Computed values

Ti2AlB6 (C2/m) | r²SCAN | net magnetic moment 0.0 μB per atom
MgNbO₃ (R3c) | r²SCAN | net magnetic moment 0.2 μB per atom
GeSi₂N₄ (P6₃/m) | r²SCAN | net magnetic moment 0.0 μB per atom
Li₃Nb₄O₈ (P3̄m1) | r²SCAN | net magnetic moment 0.0 μB per atom
CsSn₃Se₆ (P3̄1m) | r2SCAN+rVV10 | net magnetic moment 0.0 μB per atom
Al₃O₃N (R3̄m) | r²SCAN | net magnetic moment 0.0 μB per atom
MgMn₂Rh₄Hg₂H (I4/mmm) | r²SCAN (remark: the magnetic order is undecided) | net magnetic moment 0.0 μB per atom
Li₃Zn₂SbO₆ (C2/m) | r²SCAN | net magnetic moment 0.0 μB per atom
Ca₃PbS₄ (C2/m) | r²SCAN | net magnetic moment 0.0 μB per atom
CaAs2O4 (P42/mbc) | r²SCAN | net magnetic moment 0.0 μB per atom
Mn2FeAl (Pmma) | r²SCAN | net magnetic moment 0.0 μB per atom
Rb₃Ba₁₀Cu₂Nb₁₅O₅₀ (Pm) | r²SCAN | net magnetic moment 0.0 μB per atom
Ba₂Sr₆YbS₉ (P3̄1m) | r2SCAN+rVV10 | net magnetic moment 0.0 μB per atom
TcSn₁₆Ge₈Si₇ (P4̄) | r²SCAN | net magnetic moment 0.1 μB per atom
Sr₂ScGaSe₅ (Cmc2₁) | r²SCAN | net magnetic moment 0.0 μB per atom
SrCa3Mn8O16 (Pm) | HSEsol | net magnetic moment 0.0 μB per atom
BeB₂C₂ (P4̄2₁m) | r²SCAN | net magnetic moment 0.0 μB per atom
SbAs₃O₆ (P2₁) | r2SCAN+rVV10 | net magnetic moment 0.0 μB per atom
Pa₄SeS (P4/nmm) | r2SCAN+D4 (remark: the magnetic order is undecided) | net magnetic moment 0.0 μB per atom
Mg₂₆SnAs₁₈ (R3̄m) | r2SCAN+rVV10 | net magnetic moment 0.0 μB per atom
V₂W₃O₁₄ (R3̄m) | r2SCAN+U+rVV10 | net magnetic moment 0.0 μB per atom
Ta₇Nb₂Pb₂ (I4/mmm) | r²SCAN | net magnetic moment 0.0 μB per atom
Mn₃AlI₇ (R3̄) | r2SCAN+U+rVV10 | net magnetic moment 0.0 μB per atom
Ba₄Cu₃O₆(SeO₃) (R3m) | r2SCAN+U | net magnetic moment 0.0 μB per atom
Ti₄TaC₃N₂ (I4/mmm) | r²SCAN | net magnetic moment 0.0 μB per atom
CsAlWSi₂N₅ (P1) | r2SCAN+rVV10 | net magnetic moment 0.0 μB per atom
Fe₂Pt (Cmmm) | r²SCAN | net magnetic moment 2.1 μB per atom
CsBaHf₆N₉ (P1) | r²SCAN | net magnetic moment 0.0 μB per atom
Ti₁₆Sn₃TeO₄₀ (P1) | r2SCANh | net magnetic moment 0.0 μB per atom
LiRuZnSb (F4̄3m) | r2SCAN+rVV10 | net magnetic moment 0.0 μB per atom
MgBeB₈ (Pmn2₁) | r²SCAN | net magnetic moment 0.0 μB per atom
CoGeTe (Pbca) | r²SCAN | net magnetic moment 0.0 μB per atom